Simulation summary

| compound | symmetry | functional | softest optical mode frequency at q = 0 (negative if unstable) [cm⁻¹] |
|---|---|---|---|
| tetragonal YNbSi | P4/nmm | DFT-PBEsol | 126.5 |
| Nb3WMo2 | Cmmm | DFT-PBEsol | 120.3 |